Calculated properties

DFT-PBEsol gives substitutional Pb on the vanadium site (14-fold site) in Ta3NbV6Si6 (space group Amm2) (8.33% Pb doping) a DOS within ~0.4 eV of EF of 0.728 states/eV per atom.
DFT-HSE06 gives a film, in (100) orientation, of CaAl2Te4 (approximately 12 Å thick, indexed in the ordered unit cell, with Se on the outermost Te sites) a conduction band minimum below the vacuum level of 3.50 eV.
DFT (LDA) predicts that a freestanding sheet of SiSbTe3 (space group R-3) (4-layer slab) has an ionisation energy of 4.92 eV.
DFT-HSE06 gives the KCO2H (010) surface (space group Cmcm) (film thickness 10.2 Å) a conduction band minimum below the vacuum level of 1.44 eV.